With AM05, we obtain for the (1 0 1) face of Ti3Mo2Zn [P4/mmm, No. 123] (6.0-Å-thick slab) (remark: doubtful: it includes the strain energy of another functional's geometry) a surface energy of 2.63 J m-2.
Calculations on the (11-20) face of Hf2GaC [P6_3/mmc, No. 194] (6.5-Å-thick slab) with r2SCAN meta-GGA yield a surface energy of 2.31 J m-2.
With r2SCAN meta-GGA, we obtain for the (0 0 1) face of RhPSe [P2_13, No. 198] (11.6-Å-thick slab) a surface energy of 1.18 J m-2.
Calculations on the (1 1 0) face of YAu3Ga2 [C2/m, No. 12] (8.5-Å-thick slab) with GGA-PBEsol yield a surface energy of 1.20 J m-2.
With HSE06 hybrid DFT, we obtain for the (110) surface of RbAlO2 [I-42d] (4.0 Å film) a surface energy of 1.12 J m-2.
Calculations on the (110) surface of Ca2YAg [P4mm] (7.7 Å film) with GGA-PBEsol yield a surface energy of 0.69 J m-2.
With r2SCAN meta-GGA, we obtain for the (1 0 0) face of Rb2AuCuTe2 [C2/m, No. 12] (8.0-Å-thick slab) a surface energy of 0.08 J m-2.
With GGA-PBEsol, we obtain for the (1 0 0) face of MgPt5Pd2 [I4/mmm, No. 139] (9.7-Å-thick slab) a surface energy of 2.15 J m-2.
With r2SCAN meta-GGA, we obtain for the (1 1 0) face of Pb6S5 [C2/m, No. 12] (17.6-Å-thick slab) a surface energy of 0.30 J m-2.
Calculations on the (1 1 0) face of Sc2O [I4_1/amd, No. 141] (10.8-Å-thick slab) with GGA-PBEsol yield a surface energy of 1.76 J m-2.
With WC, we obtain for the (1 1 0) face of SrLa2 [I4/mmm, No. 139] (13.2-Å-thick slab) (remark: doubtful: it includes the strain energy of another functional's geometry) a surface energy of 0.65 J m-2.
With HSE06 hybrid DFT, we obtain for the (1 1 0) face of Pd2AuAg2In2 [C2/m, No. 12] (11.3-Å-thick slab) (remark: doubtful: it includes the strain energy of another functional's geometry) a surface energy of 1.01 J m-2.
Calculations on the (1 0 0) face of Fe2PdAl2B2 [Cmmm, No. 65] (5.8-Å-thick slab) with PET-OMat-S (machine-learned potential) yield a surface energy of 2.30 J m-2.
Calculations on the (0 0 1) face of FeCo2 [C2/m, No. 12] (11.9-Å-thick slab) with HSE06 hybrid DFT (remark: doubtful: it includes the strain energy of another functional's geometry) yield a surface energy of 2.67 J m-2.
With GGA-PBEsol, we obtain for the (10-10) face of delta-Pd2Al3 (14.6-Å-thick slab) a surface energy of 2.00 J m-2.
Calculations on the (10-11) face of diniobium trioxide (Nb2O3) [R-3, No. 148] (12.5-Å-thick slab) with vdW-DF3-opt2 (remark: doubtful: it includes the strain energy of another functional's geometry) yield a surface energy of 1.00 J m-2.
Calculations on the (0 1 0) face of AgGa2Al3 [C2/m, No. 12] (8.7-Å-thick slab) with PET-OMAD-S (machine-learned potential) yield a surface energy of 0.87 J m-2.
With BLYP, we obtain for the (1 0 0) face of V5Ge [Cmmm, No. 65] (8.2-Å-thick slab) (remark: doubtful: it includes the strain energy of another functional's geometry) a surface energy of 1.83 J m-2.
With r2SCAN meta-GGA, we obtain for the (11-20) face of vanadium digermanide (VGe2) [P6_222, No. 180] (4.0-Å-thick slab) a surface energy of 1.19 J m-2.
Calculations on the (3 1 1) face of L12 NbRh3 (4.6-Å-thick slab) with GGA-PBEsol yield a surface energy of 3.00 J m-2.
With r2SCAN+SOC, we obtain for the (001) surface of BaMg2Au [Cmcm] (8.4 Å film) (remark: doubtful: it includes the strain energy of another functional's geometry) a surface energy of 0.69 J m-2.
Calculations on the (0 0 1) face of Sc2W2C3 [C2/m, No. 12] (15.5-Å-thick slab) with r2SCAN+SOC (remark: doubtful: it includes the strain energy of another functional's geometry) yield a surface energy of 2.26 J m-2.
Calculations on the (1 0 0) face of Ag2GaBS4 [I-4, No. 82] (5.5-Å-thick slab) with r2SCAN meta-GGA yield a surface energy of 0.56 J m-2.
Calculations on the (0 1 0) face of Sc7Co2S2 [Imm2, No. 44] (6.8-Å-thick slab) with GGA-PBEsol yield a surface energy of 2.00 J m-2.